Simulation summary

CuZrWO6 (P42nm) (-1% biaxial strain in the (110) plane) was studied in DFT (PBEsol), where its a-axis lattice constant equals 4.762 Å, its cell parameter along the c axis equals 9.017 Å, its mass density equals 7.060 g/cm3, its mean nearest-neighbour (NN) spacing equals 1.942 Å, its shortest O–X distance (X in the first shell) equals 1.882 Å and its longest O–X distance (X = first-shell neighbor) equals 2.116 Å.
Within PET-OMAD-S (machine-learned potential), cubic CuBr (Pa-3) is found to have a frequency of the lowest Γ-point optical mode (negative values denote imaginary frequencies) of 44.32 cm⁻¹.
Pd3Nb2S8 (Pbam) (on the lattice of Pd3Nb2Se8) was studied in r2SCAN meta-GGA (remark: doubtful: a control may not isolate what it is meant to, or may not be quite as described), where its me* equals 0.80 m₀.
rhombohedral SnSi3 (R3m) was studied in GFN1-xTB (tight binding), where its frequency of the lowest Γ-point optical mode (negative values denote imaginary frequencies) equals 57.98 cm⁻¹.
Within SevenNet-l3i5 (machine-learned potential), trigonal Sc2GaN3 (P-3m1) is found to have a bulk modulus B of 191 GPa.
Within DFT (PBE), cubic Co3Fe (Pm-3m) is found to have a density of states within about 0.2 eV of the Fermi energy of 1.022 states/eV per atom, a spin polarization near EF of -70.27 % and a max. atomic spin moment ms of 2.679 Bohr magnetons.
orthorhombic CaVO3 (Pnma) was studied in PBE+U, where its volume per atom equals 11.2 Å^3/atom.
HfZrTi2O8 (Cm) (-3% uniaxial strain along [010], other dimensions held) was studied in r2SCAN meta-GGA (remark: without LO-TO splitting), where its top zone-centre optical mode equals 880 cm⁻¹.